DFT results

manganese cobalt gallium nitride Mn4CoGaN2 (P-6m2) | r²SCAN | volume: 11 Å³/atom
intermetallic Hf2MnNi3 (P6_3/mmc) | r²SCAN | volume: 14 Å³/atom